VCrAs2 in Pmc21, (110) surface plane, thickness t = 14.4 Å | PET-OMat-S (machine-learned potential) | γ_surf: 1.18 J/m2
Li5Al4 in P-3m1 | PBEsol | a-axis lattice constant: 4.443 Å | lattice parameter c: 8.387 Å | D_calc: 1.652 g cm⁻³ | mean nearest-neighbor separation: 2.721 Å | minimum nearest-neighbour distance: 2.714 Å
alpha-Zr in P63/mmc, neutral H at an interstitial site (H_i), 36-atom cell, chemical potentials of the pure elements | PET-MAD-S 1.6 (machine-learned potential) | ΔEf: -0.69 eV
normal spinel Mg2SnO4 | r²SCAN+D3(BJ)-ATM | volume: 11.2 Å^3/atom
WTiO4 in I-4m2, (100) surface, 7.9 Å film | MACE-MPA-0 (machine-learned potential) | γ_surf: 0.63 J/m2
β-TaNO in P21/c, (010) surface plane, thickness t = 10.1 Å | HSE06@PBE | calculated band-gap energy: 1.75 eV; vs measured: bulk TaNO (P21/c): band gap = 2.5 eV (approximate value)
rutile MgF2 in P42/mnm, O dopant on a F site (O_F), +1.5% biaxial strain in the (001) plane, 1/16 doping | PBE+D3(BJ) | calculated max. energy gap near EF: 4.069 eV | calculated occupied-unoccupied gap: 1.800 eV; vs measured: undoped MgF2 (P42/mnm): band gap = 12.0 eV
Li2CdGeO4 in C2221 | revTPSS (remark: doubtful) | directionally averaged hole effective mass (harmonic mean): 2.829 m₀
HgZnS2 in R3m, neutral Zn-on-Hg antisite, 28-atom cell, from the pure elements | RPBE | ΔEf: -1.08 eV
ordered Ge0.75Si0.25 in P-4m2, neutral vacancy on the Ge sublattice (V_Ge) (next to 2 Ge and 2 Si), supercell size: 32 atoms | PBEsol | mean outward displacement of first-shell atoms from the defect site: -0.377 Å | maximum host-atom displacement Δr_max: 0.482 Å
MnTe in P63/mmc, I dopant on a Te site (I_Te), 1 in every 16 substituted | LDA | mean density of states in a window of roughly ±0.4 eV centred on EF: 1.158 states/eV per atom | electron spin polarization in an energy window around EF: -32.94 %
Si2GeN4 in P21/m, (010) surface, 7.5 Å film | PBE | γ_surf: 2.36 J/m2